Within r2SCAN, the He interstitial in tetragonal Ni3P is found to have a He-induced change in net cell magnetic moment (one atom added) of 0.00 Bohr magnetons.